First-principles data

HfBr4 adsorbed on hydroxylated α-Al2O3(0001), with 15.3 bridging OH per nm², coverage 0.73 per nm², intact
functional: r2SCAN+rVV10
remark: not checked against measurements
adsorption energy (negative if bound): -2.73 eV